First-principles data

With PBEsol on rescaled r2SCAN geometries (VASP), we obtain for N replacing Ge at the coherent twin interface with (111) twin plane in germanium (Fd-3m) (charge state +1, relative to its bulk site) (remark: not checked against measurements) a site energy at 1.2 Å from the fault center (hexagonal stacking) of -0.042 eV and a site energy at 2.1 Å from the fault center (cubic stacking) of -0.042 eV.

Calculations on Sn_Sb at the ISF on the (111) plane in indium antimonide (F-43m) (charge state -1, relative to its bulk site on the lower-energy side of the polar fault) with HSE06 on r2SCAN geometries (VASP) (remark: not checked against measurements; uncertain by about 0.005 eV from the potential step across the fault) yield a segregation energy E_seg (negative if favourable) in locally hexagonal stacking, 0.5 Å from the fault centre on the anion-face side of 0.016 eV, a site energy at 3.3 Å from the fault center toward the cation face (hexagonal stacking) of 0.007 eV and an E_site (cubic stacking, 4.3 Å from the fault midplane toward the anion face) of 0.001 eV.

With r2SCAN (VASP), we obtain for Sb_P at the (110) APB in gallium phosphide (F-43m) (slid along the fault plane from the ideal geometry, net charge 0, vs. the equivalent bulk site) (remark: not checked against measurements; the reference site may not be converged) a site energy ΔE with a coordination shell of 1 P and 3 Ga, 1.0 Å from the central plane of the planar defect of -0.201 eV, a site energy at 2.9 Å from the fault center with 4 Ga neighbors of 0.095 eV, a site energy at 4.8 Å from the fault center with 4 Ga neighbors of -0.027 eV and a site energy at 6.8 Å from the fault center with 4 Ga neighbors of 0.081 eV.

Calculations on C on In's site at the coherent twin boundary on (111) in InP (F-43m) (a rotation twin, charge +1, relative to its site in the bulk on the polar fault's lower-energy side) with PBEsol on rescaled r2SCAN geometries (VASP) (remark: not checked against measurements; uncertain by about 0.005 eV from the potential step across the fault) yield a segregation energy E_seg (negative if favourable) in locally hexagonal stacking, 1.3 Å from the fault centre on the anion-face side of 0.042 eV and an E_seg (cubic stacking, 2.1 Å from the fault midplane toward the cation face) of -0.040 eV.